DFT results

| formula | space group | case | theory | remark | Cl 2p core-level shift with respect to Cl_O in the +1 charge state [eV] |
|---|---|---|---|---|---|
| monoclinic ZrO2 | P21/c | Cl on O's site next to Ga on Zr's site, charge -2, on the O site with 3 Zr at 2.05 to 2.16 Å, atom: Cl with 1 Ga at 2.54 Å, 4 Zr at 2.56 to 3.11 Å and 9 O at 2.75 to 3.10 Å, part of the defect | HSE06 ΔSCF on r2SCAN geometries | such values missed their lab check, which had only other elements | -1.35 |